Simulation summary

Compound  Space group  Case  Method  WF [eV]
orthorhombic IrRh(110) surface  Pmmn  8.8 Å film  DFT-r2SCAN  5.36